Calculated properties

orthorhombic Na3TaNb2O9 (space group Amm2) by PBEsol (remark: doubtful) => m_h* (harmonic average over directions) 1.662 m_0
monoclinic Hf2Sn2S3Se5 (space group Cm), ultrathin sheet, 1 layer by r2SCAN+rVV10 => m_e* 0.64 m_0
beta-brass (CuZn) (space group Pm-3m), (1 1 0) surface, 10.3 Å film by PET-OMat-S (machine-learned potential) => surface energy per unit area 1.12 J/m2
C54 TiGe2 (space group Fddd), (001) surface, 13.1 Å film by LDA (remark: doubtful: it includes the strain energy of another functional's geometry) => surface energy per unit area 1.93 J/m2
Si3C, thin (11-20)-oriented layer, about 8 Å thick, with Ge for the outermost Si by PBE => density of states N(E) averaged over approximately E_F ± 0.2 eV 0.264 states/eV per atom
4H-cadmium iodide, sulfur atom occupying an iodine lattice site (S_{I}) (site 1 of 2), 1 in 16 by r2SCAN+D4 => maximum site-projected spin moment 0.394 μB
orthorhombic Y4HfZrO10 (space group Amm2) by HSE06 => calculated widest band gap in the vicinity of the Fermi level 5.832 eV, calculated E_LUMO − E_HOMO 5.832 eV
SnSi3Ge4 (space group P3m1) by PBE => density of states N(E) averaged over approximately E_F ± 0.4 eV 0.098 states/eV per atom